Simulation summary

formula, case, functional, remark, bond dissociation energy (BDE) at 0 K [eV]
gas-phase dissociation As(OMe) → As + OCH3, -, CCSD(T)//ωB97X-D3(BJ), not checked against measurements, 2.65
InCl2(OH) → InCl(OH) + Cl (gas phase), -, CCSD(T)//ωB97X-D3(BJ), not checked against measurements, 3.73
gas-phase dissociation WCl5(NEtMe) → WCl5 + NEtMe, -, ωB97M-V//ωB97X-D3(BJ), not checked against measurements, 1.93
the gas-phase dissociation Zr(NCO)(OMe)3 → Zr(OMe)3 + NCO, -, B2GP-PLYP-D3(BJ)//ωB97X-D3(BJ), not checked against measurements, 5.41
gas-phase dissociation GeCl4(NMe3) → GeCl4 + NMe3, -, ωB97M-V//ωB97X-D3(BJ), not checked against measurements, 0.25
cleavage of the Si(NH2)3–NH2 bond in gas-phase Si(NH2)4, -, CCSD(T)//ωB97X-D3(BJ), not checked against measurements, 4.89
cleavage of the C2F5–CN bond in gas-phase C2F5CN, parent molecule: pentafluoropropionitrile, CCSD(T)//ωB97X-D3(BJ), not checked against measurements, 4.73
gas-phase dissociation SnMe3Et → SnMe2Et + CH3, -, B2GP-PLYP-D3(BJ)//ωB97X-D3(BJ), not checked against measurements, 2.92